hydrogen interstitial close to the amorphous HfO2/amorphous In3GaZn2O8 interface, z = 3.0 Å into a-In3GaZn2O8 (z = 0 at interface 1), nearest bonded atoms 1 O at q = +1, 1 Hf and 1 Zn at q = -1, ε_F = ε_VBM of a-In3GaZn2O8, μ set by molecular H2 / HSE06 (remark: one site in one model; its depth differs with its charge; not checked against measurements) / defect formation energy in charge state -1 3.50 eV
A-La2O3, Sb_La center, lowest-energy configuration for each charge state / HSE06 (remark: not checked against measurements) / defect level E(+2/0) − E_v, hydrostatic strain with ΔV/V₀ = -1.5% 2.463 eV / defect level E(+2/0) − E_v, hydrostatic strain with ΔV/V₀ = +1.5% 2.487 eV / (+2/0) charge transition level above the VBM at -2% biaxial strain in the (001) plane 2.545 eV / (+2/0) charge transition level above the VBM at +2% biaxial strain in the (001) plane 2.334 eV / (+2/0) charge transition level above the VBM at -1% strain under uniaxial stress along [100], most favorable defect orientation 2.453 eV / (+2/0) charge transition level above the VBM at +1% strain under uniaxial stress along [100], most favorable defect orientation 2.458 eV
low quartz (SiO2), C_O-C_O associate, charge +1, spin 1/2, about C1 symmetry, nucleus: Si with 3 O at 1.59 to 1.60 Å and 1 C at 1.88 Å, 3.08 Å from the atom with the most spin / r²SCAN on HSE06 geometries (remark: this charge is never the stable one) / spin density integrated over the atom's Voronoi cell 0.042 electrons
NiSi in No. 62, freestanding 1.84 nm thick membrane with (010) surface orientation, made, 11-atomic-layer slab, ordered F adsorption on the top side at a coverage of 3.5 × 10¹⁴ atoms/cm², conduction along [100] at 300 K / PBEsol on rescaled r²SCAN geometries (remark: not checked against measurements) / conductance per unit width in the ballistic limit (Fermi energy shifted by -0.2 eV) 11.6 G₀/nm / conductance per unit width in the ballistic limit (Fermi energy shifted by -0.1 eV) 11.8 G₀/nm / conductance per unit width in the ballistic limit (Fermi energy shifted by +0.1 eV) 13.4 G₀/nm / conductance per unit width in the ballistic limit (Fermi energy shifted by +0.2 eV) 12.9 G₀/nm
gaseous Fe(C4H6)(CO)2, name: (butadiene)dicarbonyliron / r²SCAN-D4//ωB97X-D3(BJ) (remark: not checked against measurements) / first VDE of the corresponding monoanion 2.16 eV
c-Si, Mg_i center, charge +2, atom: Si with 4 Si at 2.34 to 2.44 Å and 1 Mg at 2.50 Å, 2.5 Å from the defect / PBEsol ΔSCF on r²SCAN geometries (remark: such values missed their lab check; one k-point can split like atoms by about 0.3 eV; the frozen core may make Si's shifts 10 to 20% too large) / Si 2p core-level shift relative to the perfect crystal 0.93 eV
gaseous Mn(CO)2, name: dicarbonylmanganese / binary-encounter-Bethe (BEB) theory on Hartree-Fock orbitals with an ωB97M-V threshold (remark: not checked against measurements; Hartree-Fock's electronic state may differ from DFT's) / total EI cross section (8 eV) 0.386 Å² / total EI cross section (10 eV) 0.928 Å² / total EI cross section (12 eV) 1.38 Å² / total EI cross section (15 eV) 1.92 Å² / total EI cross section (20 eV) 3.30 Å² / total EI cross section (30 eV) 5.87 Å²
gas-phase reaction LiEt → LiH + C2H4 / ωB97M-V//PBE0-D3(BJ) (remark: not checked against measurements) / ΔH(298 K) of reaction 80.5 kJ mol⁻¹ / ΔG (298 K, 1 bar) 46 kJ mol⁻¹ / ΔG (500 K, 1 bar) 22 kJ mol⁻¹ / ΔG (700 K, 1 bar) -2 kJ mol⁻¹